Simulation summary

| formula | space group | case | functional | remark | calculated energy gap [eV] | experimental value |
|---|---|---|---|---|---|---|
| Cu2Cd0.083Zn0.917GeSe4 | I-42m, tetragonal | randomly substituted solid solution | HSE06 | - | 0.8 | - |
| Mn0.25Mg0.75Se | F-43m, cubic | randomly substituted solid solution | HSE06 | - | 3.3 | - |
| Cu2Zn0.25Mg0.75SiS4 | Pmn21, orthorhombic | randomly substituted solid solution | HSE06 | - | 2.9 | - |
| InSb0.511P0.489 | F-43m, cubic | randomly substituted solid solution | HSE06 | - | 0.6 | - |
| Pt0.048Hf0.952Se2 | P-3m1, trigonal | randomly substituted solid solution | HSE06 | - | 1.2 | - |
| FeTaAs | Pnma, orthorhombic | - | r²SCAN | - | 0.0 | - |
| Pt0.238Hf0.762Se2 | P-3m1, trigonal | randomly substituted solid solution | HSE06 | - | 1.1 | - |
| Sr4Hf1.143Ti1.857O10 | I4/mmm | random alloy | HSE06 | - | 3.8 | - |
| Y0.5Ca0.5VO3 | Pnma, orthorhombic | randomly substituted solid solution | HSE06 | - | 1.2 | - |
| Zn0.35Mg0.65WO4 | P2/c, monoclinic | randomly substituted solid solution | HSE06 | - | 4.7 | - |
| Ge0.125Ni0.875O | Fm-3m, cubic | randomly substituted solid solution | HSE06 | - | 2.2 | - |
| Mg2Ge0.743Si0.257 | Fm-3m | random alloy | HSE06 | - | 0.5 | - |
| SnPtO4 | C2/m, monoclinic | - | r²SCAN+rVV10 | - | 2.4 | - |
| ordered In1.5Ga0.5O3 | R-3, rhombohedral | - | r²SCAN | - | 2.0 | - |
| V0.067B0.933N | P63/mmc, hexagonal | randomly substituted solid solution | HSE06 | - | 2.4 | - |
| InP0.5V0.5O4 | Cmcm, orthorhombic | randomly substituted solid solution | HSE06 | - | 4.6 | - |
| MgZnO2 | P3m1 | - | r²SCAN | - | 2.3 | Mg0.5Zn0.5O (alloy): band gap 4.5 eV (film) |
| Eu2O3H2 | P-3m1, trigonal | - | r²SCAN+rVV10 | - | 0.0 | - |
| ScSiSe3 | R-3 | - | r²SCAN+rVV10 | - | 1.5 | - |
| orthorhombic perovskite NiSmO3 | - | - | r²SCAN | 4f levels left out | 0.0 | - |
| LaRh0.75Ti0.25O3 | Pnma, orthorhombic | randomly substituted solid solution | HSE06 | - | 1.1 | - |
| Mg0.625Zn0.375GeO3 | R-3, rhombohedral | randomly substituted solid solution | HSE06 | - | 5.2 | - |
| Zn0.375Ni0.625O | Fm-3m, cubic | randomly substituted solid solution | HSE06 | - | 3.3 | - |
| VFeTe2 | Pmna, orthorhombic | - | r²SCAN+rVV10 | - | 0.0 | - |
| Ni0.75Zn0.25O | Fm-3m | random alloy | HSE06 | - | 3.6 | - |
| Cu2HgSnTe2S2 | I-42m, tetragonal | randomly substituted solid solution | HSE06 | - | 0.5 | - |
| Ag0.75Cu0.25GaSe2 | I-42d, tetragonal | randomly substituted solid solution | HSE06 | - | 1.3 | - |
| NiMgO2 | I41/amd, tetragonal | - | r²SCAN+U | - | 3.9 | - |
| AgIn0.767Ga0.233O2 | R-3m, rhombohedral | randomly substituted solid solution | HSE06 | - | 1.7 | - |
| SrSb1.5Bi0.5O6 | P-31m, trigonal | randomly substituted solid solution | HSE06 | - | 3.7 | - |
| Sc2Se3O10 | P21/c, monoclinic | - | r²SCAN | - | 4.5 | - |
| AgAlS1.792Te0.208 | I-42d, tetragonal | randomly substituted solid solution | HSE06 | - | 2.5 | - |